When rhombohedral MnFe₂Pt (R-3m) (on the lattice of MnFe2Ni) is calculated with DFT-r2SCAN, the density of states within about 0.2 eV of the Fermi energy is 0.552 states/eV per atom, the average Fermi velocity is 4.532 10⁵ m/s, the spin polarization around the Fermi energy is -36.27 % and the largest local spin magnetic moment μ_spin is 3.300 μB. When tetragonal Ti₃Te₂ (I4/mmm) (on the lattice of Hf3Te2) is calculated with rVV10, the density of states within about 0.2 eV of the Fermi energy is 1.118 states/eV per atom.